{"compound": "FrCrN₂", "space_group": "Fd3̄m, cubic", "system": "Ta substituting for Cr, 1/8 substitution", "method": "DFT-PBEsol", "substitutional energy [eV]": -1.00}
{"compound": "La₄Fe₂AlGaC₂", "space_group": "I4/mmm, tetragonal", "method": "DFT-PBEsol", "remark": "doubtful: the cell and its end members may not have kept one structure", "ΔH_mix relative to La₂FeGaC (P4/mmm) and La₂FeAlC (P4/mmm) [meV/atom]": 1.108}
{"compound": "RbNa₄I₅", "space_group": "C2/m, monoclinic", "system": "(010) surface plane, film thickness 6.9 Å", "method": "DFT (LDA)", "remark": "doubtful: it includes the strain energy of another functional's geometry", "surface energy [J/m2]": 0.29}
{"compound": "Pt4Ag", "space_group": "C2/m", "system": "(110) surface, 7.8 Å film", "method": "DFT-PBEsol", "surface energy [J/m2]": 2.07}
{"compound": "In7GaP8", "space_group": "Cm", "system": "Ge substituting for P (site 5 of 8), 1 in 16", "method": "hybrid DFT (HSE06)", "substitutional energy [eV]": 1.77}
{"compound": "Fe₃Al", "space_group": "Fm3̄m, cubic", "system": "Mg substituting for Al, 1/8 substitution", "method": "PBEsol+DMFT", "maximum PM-phase persistent d-shell moment [μ_B]": 2.196, "max. instantaneous d moment [μ_B]": 2.528}
{"compound": "InAl₃As₂Sb₂", "space_group": "P3m1, trigonal", "system": "(112̄0) surface plane, film thickness 4.2 Å", "method": "optB88-vdW", "remark": "doubtful: it includes the strain energy of another functional's geometry", "surface energy [J/m2]": 0.48}
{"compound": "IrRh₂Co₂Ni₃", "space_group": "Fmmm, orthorhombic", "method": "DFT-PBEsol", "computed band gap Eg [eV]": 0.00}
{"compound": "Pt₃CuAl₆", "space_group": "P3m1, trigonal", "method": "optB88-vdW", "N(E) within ~0.2 eV of EF [states/eV per atom]": 0.192}
{"compound": "BaAu₃Ga₂", "space_group": "P6/mmm, hexagonal", "method": "DFT (r2SCAN)", "N(E) within ~0.4 eV of EF [states/eV per atom]": 0.422}
{"compound": "NpSi₃", "space_group": "P4/mmm, tetragonal", "system": "neutral Si-site vacancy (site 2 of 2), 32-atom host supercell", "method": "MS1", "remark": "doubtful", "net spin magnetic moment per cell [μ_B]": 1.571}
{"compound": "Ta4Rh3", "space_group": "P6/mmm", "system": "neutral N interstitial, 28-atom cell, Ta-rich", "method": "r2SCAN+D3(BJ)-ATM", "remark": "doubtful: it includes the strain energy of another functional's geometry", "defect formation enthalpy ΔHf [eV]": -0.95}
{"compound": "Pb₅Zn₅Se₈Te₂", "space_group": "P1, triclinic", "system": "S substituting for Se (site 8 of 8), 1/16 substitution", "method": "DFT (r2SCAN)", "computed maximum gap around the Fermi energy [eV]": 1.021, "computed electronic gap between occupied and empty levels [eV]": 1.021}
{"compound": "MgPb₂Sn₂Se₅", "space_group": "Imm2, orthorhombic", "system": "neutral Sn-site vacancy (site 2 of 2), 30-atom supercell, referenced to the pure elements", "method": "DFT (LDA)", "remark": "doubtful: it includes the strain energy of another functional's geometry", "defect formation enthalpy ΔHf [eV]": 1.19}
{"compound": "SnSi₂N₄", "space_group": "Cc, monoclinic", "system": "neutral Sn-site vacancy, 28-atom supercell, referenced to the pure elements", "method": "DFT (LDA)", "remark": "doubtful: it includes the strain energy of another functional's geometry", "defect formation enthalpy ΔHf [eV]": 8.17}
{"compound": "Ti₃Mo₃Al₂", "space_group": "R32, rhombohedral", "system": "(101̄0) surface plane, film thickness 10.2 Å", "method": "DFT (r2SCAN)", "average nearest-neighbor distance [angstrom]": 2.546, "height difference between the highest and lowest nuclei in the film [angstrom]": 8.834, "shortest nearest-neighbor distance [angstrom]": 2.450}